Calculated properties

We ran HSE06-D3(BJ) on r²SCAN+rVV10 geometries on one CO2 molecule on free-standing monolayer h-BN with a ten-atom hole (two fused rings) whose 8 rim atoms each carry one H (the relaxed defect's two sides differ, and one is called the upper, in its physisorption well on the upper side) and found that its calculated zone-center energy gap in a periodic sheet of 94 atoms is 5.58 eV.
We ran HSE06-D3(BJ) on r²SCAN+rVV10 geometries on a single CO$_2$ molecule on a pristine freestanding hexagonal SiO$_2$ bilayer (in its physisorption well) and found that its calculated zone-center energy gap in a periodic sheet of 84 atoms is 7.34 eV.